We ran LDA on In3Ir2Zr3 [#189] and found that its energy of formation is -0.68 eV/atom.

When LiAg [R-3m] is calculated with BEEF-vdW, the energy of formation is -0.15 eV/atom.

When SnCdAu2S3Te [#8] is calculated with r²SCAN, the energy of formation is -0.27 eV/atom.

We ran PBEsol on BeMgSbH [#156] and found that its energy of formation is -0.08 eV/atom.

We ran PET-OMat-S (machine-learned potential) on InSnAu2Sb [#156] and found that its energy of formation is -0.12 eV/atom.

We ran TPSS on ScPdAs [Pnma] (remark: doubtful: it includes the strain energy of another functional's geometry) and found that its energy of formation is -1.14 eV/atom.

When B3NP2 [#44] is calculated with PBEsol, the energy of formation is -0.43 eV/atom.

We ran SG4 on Ag2RbFrTeSe [#12] and found that its energy of formation is -0.57 eV/atom.

We ran PET-OMat-S (machine-learned potential) on SnAlMg6 [#123] and found that its energy of formation is -0.04 eV/atom.

When Ti3B2 [#127] is calculated with r²SCAN+SOC, the energy of formation is -0.63 eV/atom.

When ScRu2GeP [I4mm] is calculated with r²SCAN, the energy of formation is -0.85 eV/atom.

We ran HSE06 on SnTaBa2O6 [#123] (remark: doubtful: it includes the strain energy of another functional's geometry) and found that its energy of formation is -2.59 eV/atom.